Calculated properties

crystal	symmetry	functional	calculated band gap [eV]
BeCN2	R3m, no. 160	DFT-r2SCAN	1.79